Simulation summary

According to r2SCAN, the N-doped Σ5 (001) twist grain boundary of fcc Ir (interstitial, 2.71 solute atoms per nm²) has a shortest N-Ir distance of 1.93 Å, a Bader charge of the N solute of -0.90 e and an expansion normal to the boundary, relative to the clean one of 0.11 Å.